Si dangling bond (backed by two N and one O) with As in place of the Si near the interface of SiO2 on Si3N4, depth in a-Si3N4 = 0.7 Å, relative to interface 2
functional: HSE06
remark: one site in one model; the glass itself may hold the carrier; this method missed its lab check
ε(-1/-2) − E_VBM, a-Si3N4: 3.58 eV